formula & symmetry & case & functional & remark & result \\
\hline
Sr$_{3}$Al$_{11}$ & Immm, orthorhombic & neutral Al vacancy (VAl) (5-fold site), 42-atom cell, Al-rich & HSE06 & doubtful: it includes the strain energy of another functional's geometry & formation energy 0.9 eV \\
Ti2WMn3 & P4/mmm & neutral W-on-Mn antisite (8-fold site), 24-atom cell, from the pure elements & PBEsol & - & formation energy 1.3 eV \\
CrPd$_{3}$Cu$_{3}$ & - & (0001)-oriented film, about 11 Å thick (on the ordered crystal's own axes), with Ti for the outermost Cr & PBEsol & - & average nearest-neighbor distance 2.518 angstrom; thickness excluding van der Waals radii 8.812 angstrom; d$_{NN}$ between a substituted site and the rest of the film 2.470 angstrom \\
Ge (germanium) & - & substitutional Ru (RuGe), 1 in 54 & HSE06 & - & theoretical largest energy gap near the Fermi level 0.768 eV; theoretical occupied-unoccupied gap 0.768 eV \\
PtSn2Nb2S10 & Cm & sheet, 2 layers & PET-MAD-S 1.6+D3(BJ) (machine-learned potential) & - & cleavage energy E$_{cl}$ 0.4 J/m² \\
SnSi$_{4}$C & Cm, monoclinic & neutral C vacancy (VC) (next to 4 Si), 36-atom cell & HSE06 & - & density of electronic states g(E) within roughly 0.4 eV on either side of the Fermi level 0.142 states/eV per atom \\
Pd3AgTe & P21/m & (010) surface, 7.1 Å film & HSE06 & doubtful: it includes the strain energy of another functional's geometry & surface energy 0.8 J/m² \\
(100) Ca$_{2}$Pd$_{2}$Ag surface & Immm, orthorhombic & 8.9 Å film & MACE-MPA-0 (machine-learned potential) & - & surface energy 0.8 J/m² \\
SrScAs & P4/nmm, tetragonal & - & HISS & - & density of electronic states g(E) within roughly 0.4 eV on either side of the Fermi level 0.503 states/eV per atom \\
Ir$_{2}$PbGe & Pmc2$_{1}$, orthorhombic & - & PBEsol & - & density of electronic states g(E) within roughly 0.4 eV on either side of the Fermi level 0.576 states/eV per atom \\
Ba$_{2}$Zn$_{6}$Sn$_{3}$ & P31m, trigonal & neutral native Zn interstitial (Zn$_\text{i}$), 33-atom cell, from the pure elements & PET-MAD-S 1.6 (machine-learned potential) & - & formation energy 0.3 eV \\
AgInSe2 & Pna21 & (010) surface, 12.8 Å film & r²SCAN & - & VBM depth below vacuum 5.8 eV \\
In$_{2}$PSb & - & (110)-oriented film, about 9 Å thick & r²SCAN & - & electron affinity χ 3.8 eV \\
Hf3Sn2S3Se7 & P3m1 & As substituting for S (site 2 of 3), 1 in 9 & HSE06+D3(BJ) & doubtful: it includes the strain energy of another functional's geometry & substitution energy E$_{sub}$ 3.1 eV \\
(100) Ba$_{2}$O surface & P4/nmm, tetragonal & 10.1 Å film & PET-MAD-S 1.6 (machine-learned potential) & - & surface energy 0.3 J/m² \\
SrPdBi$_{2}$O$_{6}$ & R3, rhombohedral & Si on the Bi site (SiBi) (site 2 of 2), 1 in 8 & LDA & doubtful: the moment doesn't fit the electron count, so bands are partly filled on this k-mesh & M$_{tot}$ per cell 0.863 μB; maximum local spin moment 0.129 μB \\